Computed values

* Sc$_{2}$Te$_{3}$ (001) surface (space group Fddd): the study of adsorption in HSE06 (starting from r2SCAN+rVV10's structures) adsorption energy of O by HSE06 0.22 eV, adsorption energy of S by HSE06 -0.16 eV, adsorption energy of O less that of S by HSE06 0.38 eV
* Cr3B4 (space group Immm), (112) surface: the study of adsorption in HSE06 (starting from r2SCAN's structures) adsorption energy of O by HSE06 -1.64 eV, adsorption energy of N by HSE06 -1.61 eV, adsorption energy of N less that of O by HSE06 0.031 eV
* ZnBeSe2 (space group I-42d), (110) surface: the study of adsorption in HSE06 (starting from r2SCAN+rVV10's structures) adsorption energy of O by HSE06 1.53 eV, adsorption energy of S by HSE06 0.86 eV, adsorption energy of O less that of S by HSE06 0.68 eV
* YBiS$_{3}$ (10-1) surface (space group P2$_{1}$/m): the study of adsorption in HSE06 (starting from r2SCAN+rVV10's structures) adsorption energy of O by HSE06 1.29 eV, adsorption energy of S by HSE06 0.13 eV, adsorption energy of O less that of S by HSE06 1.15 eV
* CdSnP$_{2}$ chalcopyrite (110) surface: the study of adsorption in HSE06 (starting from r2SCAN+rVV10's structures) adsorption energy of O by HSE06 0.81 eV, adsorption energy of S by HSE06 0.11 eV, adsorption energy of O less that of S by HSE06 0.704 eV
* NbCoSi (210) surface (space group Pnma): the study of adsorption in HSE06 (starting from r2SCAN's structures) adsorption energy of O by HSE06 -1.201 eV
* Y$_{2}$B$_{4}$C (112) surface (space group Immm): the study of adsorption in HSE06 (starting from r2SCAN's structures) adsorption energy of O by HSE06 -2.493 eV